DFT results

compound	symmetry	system	observed	method	remark	result
titanium	Fm-3m	Vac_{Ti}^{×}, 36-atom cell, from the pure elements	Ti (P63/mmc): vacancy formation energy 1.27 eV	DFT (PBEsol)	-	E_f 2.14 eV
CsKPtCl3Br3	R3m	(11-20) surface, 7.5 Å film	-	HSEsol	-	electron affinity χ 4.48 eV
Al5Ni	P2/m	(001) slab, 6.5 Å film	-	r2SCAN+rVV10	-	work function Φ 4.17 eV
PbSnBr2I2	R3m	neutral I vacancy (next to 3 Sn), 24-atom cell	-	DFT (PBE)	doubtful: the moment doesn't fit the electron count, so bands are partly filled on this k-mesh	net magnetic moment of the simulation cell (spin only) 0.779 μB; max. atomic spin moment ms 0.089 μB
TaNb3Sb4	Cm	-	-	DFT (PBE)	-	computed gap between the highest occupied and lowest unoccupied levels 0.000 eV
bismuth selenide iodide	Pnma	(010) slab, 6.3 Å film	-	DFT (PBE)	-	γ_surf 0.29 J m⁻²
ReWO6	P4/mmm	substitutional vanadium impurity at the W site, 1 in 4	-	DFT (r2SCAN)	doubtful: it includes the strain energy of another functional's geometry	substitution energy 0.80 eV
titanium trisulphide	P21/m	isolated sheet, 2 layers	-	CHGNet 0.3.0+D3(BJ) (machine-learned potential)	-	energy of cleavage 0.46 J m⁻²